Computed values

orthorhombic Ni$_2$Te$_4$Br (Cmcm, no. 63) by r²SCAN+rVV10 -> calculated electronic band gap 0.0 eV
orthorhombic La$_8$Ir$_{24}$ZnGa$_{15}$ (Cmm2, no. 35) by r²SCAN -> calculated electronic band gap 0.0 eV